Simulation summary

1. InGaZnO4 (amorphous), O atom (bonded to 2 In and 1 Ga; to 3 In and 1 Ga without the defect; 2.63 Å from the defect) at an O vacancy holding one H (charge +1; as H on metal; the missing O was bonded to 1 In, 2 Ga and 1 Zn; nearest metals Ga at 1.8 Å, Zn at 2.1 Å, In at 2.3 Å, Ga at 2.3 Å and Ga at 3.4 Å): DFT-r2SCAN (remark: such values missed their lab check; a learned potential made the glass; the sign means little, as η is near 1) C_Q (e²qQ/h) of ¹⁷O 4.83 MHz, electric-field-gradient (EFG) asymmetry η 0.96